Calculated properties

According to PET-OMAD-S (machine-learned potential), ZrTi2Pd [P4/mmm, #123] (remark: without LO-TO splitting) has a highest zone-center phonon of 234 cm⁻¹.

At the HSEsol level, V2WMo [Fm-3m, #225] (under an applied pressure of 3 GPa) shows a computed band gap of 0.00 eV.

According to evGW0@PBEsol, Na2YBiO4 [P2/m] (at 7.5 GPa) has a computed band gap of 3.57 eV.

According to HSE12s, SrAuZnSi2 [I-4m2, #119] has a density of states within about 0.2 eV of the Fermi level of 0.187 states/eV per atom, a shear modulus (Hill average) of 55.00 GPa, a Young's modulus (Hill average) of 134.5 GPa, an elastic constant C11 of 149.1 GPa, an elastic constant C12 of 34.02 GPa and an elastic constant C13 of 50.04 GPa.